Calculated properties

CuPtSr2 in P63/mmc, (0001) in-plane biaxial strain of +3%, no out-of-plane cell relaxation by DFT-PBEsol => density of electronic states g(E) within roughly 0.2 eV on either side of the Fermi level 0.672 states/eV per atom, energy difference ΔE with respect to the unstrained lattice 18.09 meV/atom, ⟨σ∥⟩ (tension positive) 2.883 GPa
Au2Sb3 in P63/mmc by DFT (LDA) => density of electronic states g(E) within roughly 0.2 eV on either side of the Fermi level 0.484 states/eV per atom
Ir4AgCu in Amm2, +1.2% uniaxial strain along [010] by vdW-DF2 => density of electronic states g(E) within roughly 0.2 eV on either side of the Fermi level 1.274 states/eV per atom
rock-salt indium(II) telluride, +2% axial strain in the [110] direction by DFT-HSE06 => density of electronic states g(E) within roughly 0.2 eV on either side of the Fermi level 0.431 states/eV per atom, mean Fermi speed 10.55 10⁵ m/s, energy difference ΔE with respect to the unstrained lattice 1.786 meV/atom, longitudinal stress in uniaxial tension (+) or compression (−) 1.148 GPa
ZnCo2W in P4/mmm by DFT-HSE06 => density of electronic states g(E) within roughly 0.2 eV on either side of the Fermi level 0.454 states/eV per atom, mean Fermi speed 6.376 10⁵ m/s, arithmetic mean of the Voigt and Reuss shear moduli 124.7 GPa, Young's modulus E in the Hill approximation 316.6 GPa, single-crystal elastic constant C11 429.3 GPa, single-crystal elastic constant C12 122.6 GPa
Cu2Pd6B in Fm-3m by DFT-PBEsol => density of electronic states g(E) within roughly 0.2 eV on either side of the Fermi level 0.656 states/eV per atom
ordered Si2.5Sn1.5C in Cm, +2% axial strain in the [010] direction by DFT-r2SCAN => density of electronic states g(E) within roughly 0.2 eV on either side of the Fermi level 0.181 states/eV per atom
Ni7Pt3 in Amm2 by DFT-PBEsol => density of electronic states g(E) within roughly 0.2 eV on either side of the Fermi level 1.642 states/eV per atom, spin polarization ratio near the Fermi energy -56.61 %, highest spin magnetic moment among all atomic sites 0.705 μ_B